CuU2Si2O10(OH)2·6H2O (P-1); r2SCAN+U; mean Bader atomic volume of copper: 9.7 Å^3; mean Bader atomic volume of uranium: 14.2 Å^3; mean Bader atomic volume of hydrogen: 1.8 Å^3; mean Bader atomic volume of silicon: 2.9 Å^3; mean Bader atomic volume of oxygen: 17.2 Å^3